First-principles data

At the r2SCAN ΔSCF level, an O atom (of a hydroxyl; neighbours Zn at 2.04 Å (which has 4 O), In at 2.16 Å (6 O), Zn at 2.20 Å (5 O); H at 0.974 Å; 0.97 Å from the defect) at interstitial H (charge +1; as a hydroxyl; nearest metals Zn at 2.4 Å, Zn at 2.5 Å, Zn at 2.5 Å, In at 2.6 Å and Zn at 2.6 Å) in amorphous oxide of In and Zn in the atomic ratio 1:2 (remark: a learned potential made the glass; without the cell's charged background, about 0.2 eV higher per unit of positive charge) shows an O 1s core-level binding energy shift relative to the O average in the defect-free film of 2.05 eV. At the LAK ΔSCF on r2SCAN geometries level, an In atom (with a share of the trapped electrons; neighbours O at 2.09, 2.10, 2.10 and 2.32 Å; nearest metal In at 3.02 Å; 2.13 Å from the defect) at an O vacancy holding one H (charge -1; as H on metal; the missing O was bonded to 2 In and 1 Ga; nearest metals In at 1.6 Å, In at 2.1 Å, Ga at 2.4 Å, Zn at 3.6 Å and In at 3.9 Å) in amorphous In-Ga-Zn oxide (In:Ga:Zn = 10:1:1) (remark: not checked against measurements; a learned potential made the glass; it may ionize in a larger cell; metals trap two of the electrons, and in HSE06 such forms are almost never as stable as charge +1; without the cell's charged background, about 0.2 eV higher per unit of positive charge) shows an In 3d core-level binding energy shift relative to the In average in the defect-free film of -0.36 eV. According to r2SCAN on HSE06 geometries, the Zr–N complex (Zr_{Al}–N_{O}) in α-Al₂O₃ (charge -1, spin 1/2, about C1 symmetry, nucleus: N with 3 Al at 1.83 to 1.92 Å and 1 Zr at 2.06 Å, part of the defect, 2.06 Å from the atom with the most spin) has a quadrupolar coupling constant CQ for nitrogen-14 of -1.32 MHz and a net spin within the atom's Voronoi cell of -0.005 electrons. According to r2SCAN+rVV10//rev-vdW-DF2, the Zr(CH₂)–H bond-breaking step Zr(CH₃)* → Zr(CH₂)* + H* on Al-terminated D023-ZrAl₃(110) (remark: the same calculation in rev-vdW-DF2 missed its lab check; the barrier may be too low, as DFT didn't follow the whole path) has an activation barrier relative to the adsorbed reactant of 0.89 eV. At the PBEsol ΔSCF on r2SCAN+rVV10 geometries level, an F atom (bonded to Ti) of intact adsorbed TiF4 on bare Ru(0001) slab (areal coverage of 0.99 per square nanometer) (remark: its lab check passed, but had no case like this) shows a F 1s BE (vs. EF, one-point calibration to experiment) of 683.88 eV. At the transition-state theory on r2SCAN+rVV10 level, the reaction Si-O + H2 → Si-H + H-O of one molecule with one Si-O bond in amorphous Si4O5N2 (at one 1.63 Å bond picked as typical, with the attacked Si bonded to 2 O and 2 N, and the leaving O to 2 Si at an angle of 152° to the bond) (remark: not checked against measurements; a learned potential made the glass; may be several orders of magnitude too high; the highest of 2 saddles; no tunnelling or back reaction) shows a common logarithm of the rate constant in s⁻¹ at T = 25 °C, given a molecule neighboring the bond of -40.4 and a log10(r/s⁻¹) for the per-bond rate r at 25 °C and an equilibrium gas pressure of 1 bar of -41.4. According to ωB97M-V/SMD//B3LYP-D4, aq. HO₂⁻ oxidation of SiH₂(GeH₃)-GeH₃ (Si-Ge bond, cluster model for SiGe) (with 6 extra water molecules treated explicitly, 1 mol L⁻¹ etchant, oxidation via a multistep mechanism) (remark: this method missed its lab check; ωB97M-V's barriers for Ge and SiGe are far above those from measured etch rates) has a Gibbs free energy barrier at 25 °C (largest rise from the reactants or any preceding minimum) of 56.7 kJ/mol, a lg(k/s⁻¹) per bond from Eyring theory at 25 °C and c(etchant) = 1 mol/L of 2.9 and a decimal logarithm of the second-order Eyring rate coefficient per bond in dm³ mol⁻¹ s⁻¹ at 25 °C and infinite dilution of 2.9. At the RPBE on r2SCAN geometries level, Bi on Mo's site in amorphous Mo2C (mean over sites) (remark: not checked against measurements; a learned potential made the glass) shows a substitutional energy with respect to bulk bismuth and bulk molybdenum of 2.90 eV. At the HSE06 on r2SCAN geometries level, an In atom (bonded to 4 O and 1 H; to 5 O without the defect; 2.08 Å from the defect) at an O vacancy holding two H (charge +2; as one H on metal and a hydroxyl; the missing O was bonded to 3 In and 1 Zn; nearest metals In at 2.1 Å, In at 2.1 Å, In at 2.6 Å, Zn at 2.9 Å and In at 3.2 Å) in amorphous In-Zn oxide (In:Zn = 2:1) (remark: such values missed their lab check, which had only other elements; a learned potential made the glass) shows a ¹¹⁵In NQCC (C_Q) of -167 MHz. At the HSE06 on r2SCAN geometries level, an O atom (bonded to 4 In; 2.71 Å from the defect) at two interstitial H from a split H2 (charge 0; as one H on metal and a hydroxyl; the metals nearest to either H are In at 1.8 Å, In at 2.6 Å, In at 2.6 Å, In at 2.6 Å and In at 2.7 Å) in a-InGaZnO (In:Ga:Zn = 4:1:1) (remark: such values missed their lab check; a learned potential made the glass) shows a ¹⁷O C_Q of 1.84 MHz. At the optB88-vdW//rev-vdW-DF2 level, the splitting of surface-bound H₂O₂ into 2 surface-bound OH fragments on rhodium(111) with a pre-existing oxygen coverage of 11.9 atoms per nm² (slab cell with a surface area of 1.01 nm²) (remark: the same calculation in rev-vdW-DF2 missed its lab check on clean surfaces' barriers) shows an activation barrier relative to the adsorbed reactant of 0.39 eV and a reverse activation energy relative to the separately adsorbed products of 1.52 eV. According to HSE06 hybrid DFT, interstitial O near the interface of Al2O3 on Al0.25Ga0.75N(0001) (5.4 Å into the Al0.25Ga0.75N from interface 2, the N face, (000-1), of Al0.25Ga0.75N against Al2O3, bonded to 2 Al + 2 Ga at charge +2, bonded to 2 Al + 1 N at charge 0) (remark: one site in one model) has a total spin magnetisation in charge state 0 of 0.00 μB, an O–N bond length, the shortest bond of the O atom, in charge state 0 of 1.437 Å and an IAO charge of the O atom, charge state 0 of -0.57 e. At the optB86b-vdW on r2SCAN geometries level, vanadium interstitial migration in Ni₃Si [Pm3̄m] (remark: not checked against measurements) shows a migration energy in the (010) plane of 0.73 eV, an upper limit on the migration energy for diffusion in all three dimensions of 0.93 eV and a formation energy of the highest transition state for V migration, referenced to bulk V of 4.40 eV. According to optB86b-vdW on r2SCAN geometries, Li migration by the interstitial mechanism in Ti [P63/mmc] (remark: not checked against measurements; a lower path may be missing; activation energies built on it missed their lab check) has an activation energy for migration in the [001] direction of 0.19 eV and an upper limit on the migration energy for diffusion in all three dimensions of 0.35 eV. According to rev-vdW-DF2, HCl adsorbed on Mo(321) precovered with 7.2 Cl per nm² (1.11 nm² cell) (remark: this method missed its lab check on clean surfaces) has an adsorption energy (negative values indicate binding) of -0.22 eV. At the r2SCAN meta-GGA level, Rh-site Hf (Hf_{Rh}) in RhSi [Pnma] shows a Bader charge on Hf of 1.64 e, a local magnetic moment on Hf of 0 μB, a defect relaxation volume of 9.9 Å3, a minimum Hf-Si distance of 2.62 Å and a minimum Hf-Rh distance of 2.78 Å.